Computed values

HSE06 on r2SCAN geometries gives a hydroxyl's H at interstitial H (charge -1; with two electrons trapped on metals) in amorphous In-Zn oxide (In:Zn = 1:1) (remark: such values missed their lab check, which had only other elements; a learned potential made the glass; most sites may ionize in a larger cell; some sites aren't minima in HSE06; most sites include a lasting rearrangement of the glass; most sites are probably less stable than at charge +1) an unsigned quadrupolar coupling C_Q of the ²H nucleus, average of 30 sites of 0.233 MHz, a lower end of the range of ²H C_Q magnitudes at 30 sites of 0.130 MHz, an unsigned quadrupolar coupling C_Q of the ²H nucleus, greatest value among 30 sites of 0.294 MHz, a SD (1σ) of abs(C_Q) for ²H over 30 sites of 0.051 MHz, a mean ²H abs(C_Q), 4 sites whose O is bonded to 2 In of 0.235 MHz and a ²H C_Q magnitude (mean of the 8 sites on O bonded to 2 In and 1 Zn) of 0.219 MHz. r²SCAN gives AlP (space group F-43m) doped with 3.8×10²⁰ cm⁻³ S occupying 1.56% of the P sublattice (periodic charge-neutral doping, pristine r2SCAN lattice constants, SOC not included) (remark: not checked against measurements) a ΔE of the lowest split CBM level (doped minus undoped) of -0.078 eV, a spectral weight of the lowest level of the split conduction band edge of 32 %, a ΔE of the second-lowest split CBM level (doped minus undoped) of -0.004 eV and a spectral weight of the second-lowest sublevel of the split CBM of 67 %.